With r2SCAN, we obtain for GdCo2Ni2B [Cmmm] an average volume per atom of 12.4 Å³/atom.
Calculations on Ba2 Nb2 O7 [C2/m] with HSE06 yield an average volume per atom of 20.5 Å³/atom.